- gaseous CoOI2, name: diiodooxocobalt: binary-encounter-Bethe (BEB) theory on Hartree-Fock orbitals with an ωB97M-V threshold (remark: not checked against measurements; its ionization threshold is unsure; Hartree-Fock's electronic state may differ from DFT's; a ground state's spin is unsure) total ionisation cross section σ_ion for 70 eV electrons 13.4 Å², total ionisation cross section σ_ion for 100 eV electrons 12.7 Å², total ionisation cross section σ_ion for 200 eV electrons 10.0 Å², total ionisation cross section σ_ion for 500 eV electrons 5.97 Å², total ionisation cross section σ_ion for 1000 eV electrons 3.67 Å²
- gaseous AsH2Me, name: methylarsine: binary-encounter-Bethe (BEB) theory on Hartree-Fock orbitals with an ωB97M-V threshold (remark: not checked against measurements) total ionisation cross section σ_ion for 70 eV electrons 7.75 Å², total ionisation cross section σ_ion for 100 eV electrons 7.28 Å², total ionisation cross section σ_ion for 200 eV electrons 5.47 Å², total ionisation cross section σ_ion for 500 eV electrons 3.07 Å², total ionisation cross section σ_ion for 1000 eV electrons 1.83 Å²
- gaseous TeCl(OEt), name: chloro(ethoxo)tellurium: binary-encounter-Bethe (BEB) theory on Hartree-Fock orbitals with an ωB97M-V threshold (remark: not checked against measurements) total ionisation cross section σ_ion for 70 eV electrons 14.3 Å², total ionisation cross section σ_ion for 100 eV electrons 13.8 Å², total ionisation cross section σ_ion for 200 eV electrons 10.8 Å², total ionisation cross section σ_ion for 500 eV electrons 6.28 Å², total ionisation cross section σ_ion for 1000 eV electrons 3.79 Å²
- gaseous InMe2(OtBu), name: (tert-butoxo)dimethylindium: binary-encounter-Bethe (BEB) theory on Hartree-Fock orbitals with an ωB97M-V threshold (remark: not checked against measurements) total ionisation cross section σ_ion for 70 eV electrons 21.9 Å², total ionisation cross section σ_ion for 100 eV electrons 21.6 Å², total ionisation cross section σ_ion for 200 eV electrons 17.5 Å², total ionisation cross section σ_ion for 500 eV electrons 10.5 Å², total ionisation cross section σ_ion for 1000 eV electrons 6.43 Å²
- gaseous SeMe(SiH3), name: methyl(silyl)selenium: binary-encounter-Bethe (BEB) theory on Hartree-Fock orbitals with an ωB97M-V threshold (remark: not checked against measurements) total ionisation cross section σ_ion for 70 eV electrons 11.6 Å², total ionisation cross section σ_ion for 100 eV electrons 10.8 Å², total ionisation cross section σ_ion for 200 eV electrons 8.04 Å², total ionisation cross section σ_ion for 500 eV electrons 4.49 Å², total ionisation cross section σ_ion for 1000 eV electrons 2.66 Å²
- gaseous AlCl, name: aluminium monochloride: binary-encounter-Bethe (BEB) theory on Hartree-Fock orbitals with an ωB97M-V threshold (remark: not checked against measurements) total ionisation cross section σ_ion for 70 eV electrons 6.65 Å², total ionisation cross section σ_ion for 100 eV electrons 6.10 Å², total ionisation cross section σ_ion for 200 eV electrons 4.46 Å², total ionisation cross section σ_ion for 500 eV electrons 2.45 Å², total ionisation cross section σ_ion for 1000 eV electrons 1.45 Å²
- gaseous SeCl(NMe2), name: chloro(dimethylamido)selenium: binary-encounter-Bethe (BEB) theory on Hartree-Fock orbitals with an ωB97M-V threshold (remark: not checked against measurements) total ionisation cross section σ_ion for 70 eV electrons 14.5 Å², total ionisation cross section σ_ion for 100 eV electrons 14.0 Å², total ionisation cross section σ_ion for 200 eV electrons 10.9 Å², total ionisation cross section σ_ion for 500 eV electrons 6.29 Å², total ionisation cross section σ_ion for 1000 eV electrons 3.79 Å²
- gaseous MnMe2, name: dimethylmanganese: binary-encounter-Bethe (BEB) theory on Hartree-Fock orbitals with an ωB97M-V threshold (remark: not checked against measurements; its ionization threshold is unsure; Hartree-Fock's electronic state may differ from DFT's) total ionisation cross section σ_ion for 70 eV electrons 9.81 Å², total ionisation cross section σ_ion for 100 eV electrons 9.53 Å², total ionisation cross section σ_ion for 200 eV electrons 7.65 Å², total ionisation cross section σ_ion for 500 eV electrons 4.60 Å², total ionisation cross section σ_ion for 1000 eV electrons 2.83 Å²
- gaseous Zr(CH2Ph)Cl3, name: (benzyl)trichlorozirconium: binary-encounter-Bethe (BEB) theory on Hartree-Fock orbitals with an ωB97M-V threshold (remark: not checked against measurements; Hartree-Fock's electronic state may differ from DFT's) total ionisation cross section σ_ion for 70 eV electrons 27.1 Å², total ionisation cross section σ_ion for 100 eV electrons 26.3 Å², total ionisation cross section σ_ion for 200 eV electrons 20.7 Å², total ionisation cross section σ_ion for 500 eV electrons 12.1 Å², total ionisation cross section σ_ion for 1000 eV electrons 7.31 Å²
- gaseous CHClBr, name: bromochloromethyl radical: binary-encounter-Bethe (BEB) theory on Hartree-Fock orbitals with an ωB97M-V threshold (remark: not checked against measurements) total ionisation cross section σ_ion for 70 eV electrons 9.16 Å², total ionisation cross section σ_ion for 100 eV electrons 8.75 Å², total ionisation cross section σ_ion for 200 eV electrons 6.72 Å², total ionisation cross section σ_ion for 500 eV electrons 3.84 Å², total ionisation cross section σ_ion for 1000 eV electrons 2.30 Å²
- gaseous PMe2(OSiMe3), name: dimethyl(trimethylsiloxy)phosphine: binary-encounter-Bethe (BEB) theory on Hartree-Fock orbitals with an ωB97M-V threshold (remark: not checked against measurements) total ionisation cross section σ_ion for 70 eV electrons 22.0 Å², total ionisation cross section σ_ion for 100 eV electrons 21.4 Å², total ionisation cross section σ_ion for 200 eV electrons 16.8 Å², total ionisation cross section σ_ion for 500 eV electrons 9.79 Å², total ionisation cross section σ_ion for 1000 eV electrons 5.91 Å²
- gaseous Hf(OtBu)4, name: tetrakis(tert-butoxo)hafnium: binary-encounter-Bethe (BEB) theory on Hartree-Fock orbitals with an ωB97M-V threshold (remark: not checked against measurements; Hartree-Fock's electronic state may differ from DFT's) total ionisation cross section σ_ion for 70 eV electrons 51.0 Å², total ionisation cross section σ_ion for 100 eV electrons 50.5 Å², total ionisation cross section σ_ion for 200 eV electrons 40.9 Å², total ionisation cross section σ_ion for 500 eV electrons 24.4 Å², total ionisation cross section σ_ion for 1000 eV electrons 14.9 Å²
- gaseous Si(allyl)Cl3, name: (allyl)trichlorosilane: binary-encounter-Bethe (BEB) theory on Hartree-Fock orbitals with an ωB97M-V threshold (remark: not checked against measurements) total ionisation cross section σ_ion for 70 eV electrons 18.3 Å², total ionisation cross section σ_ion for 100 eV electrons 17.7 Å², total ionisation cross section σ_ion for 200 eV electrons 13.8 Å², total ionisation cross section σ_ion for 500 eV electrons 8.00 Å², total ionisation cross section σ_ion for 1000 eV electrons 4.81 Å²
- gaseous OsS, name: osmium monosulfide: binary-encounter-Bethe (BEB) theory on Hartree-Fock orbitals with an ωB97M-V threshold (remark: not checked against measurements; Hartree-Fock's electronic state may differ from DFT's) total ionisation cross section σ_ion for 70 eV electrons 9.54 Å², total ionisation cross section σ_ion for 100 eV electrons 8.97 Å², total ionisation cross section σ_ion for 200 eV electrons 6.86 Å², total ionisation cross section σ_ion for 500 eV electrons 3.94 Å², total ionisation cross section σ_ion for 1000 eV electrons 2.37 Å²
- gaseous InCl2(StBu), name: (tert-butanethiolato)dichloroindium: binary-encounter-Bethe (BEB) theory on Hartree-Fock orbitals with an ωB97M-V threshold (remark: not checked against measurements) total ionisation cross section σ_ion for 70 eV electrons 23.0 Å², total ionisation cross section σ_ion for 100 eV electrons 22.3 Å², total ionisation cross section σ_ion for 200 eV electrons 17.7 Å², total ionisation cross section σ_ion for 500 eV electrons 10.4 Å², total ionisation cross section σ_ion for 1000 eV electrons 6.34 Å²
- gaseous SiMe2F(NHSiMe3), name: fluorodimethyl(trimethylsilylamino)silane: binary-encounter-Bethe (BEB) theory on Hartree-Fock orbitals with an ωB97M-V threshold (remark: not checked against measurements) total ionisation cross section σ_ion for 70 eV electrons 22.7 Å², total ionisation cross section σ_ion for 100 eV electrons 22.2 Å², total ionisation cross section σ_ion for 200 eV electrons 17.8 Å², total ionisation cross section σ_ion for 500 eV electrons 10.4 Å², total ionisation cross section σ_ion for 1000 eV electrons 6.34 Å²